hybrid DFT (HSE06) gives CoIr2Nb [P4/mmm] an elastic constant C13 of 221.4 GPa, an elastic constant C33 of 534.4 GPa, an elastic constant C44 of 233.7 GPa, a Poisson's ratio (Hill average) of 0.238, a longitudinal speed of sound in a polycrystal of 6.027 km/s and a transverse speed of sound in a polycrystal of 3.534 km/s.
DFT (r2SCAN) gives HfCaSe3 [Amm2] a density of 5.304 g/cm³, a mean distance to the nearest neighbour of 2.632 Å, a lattice constant a of 5.158 Å, a lattice constant b of 7.244 Å, a lattice constant c of 7.634 Å and a mean distance from the Ca site to its 12 nearest neighbours of 3.679 Å.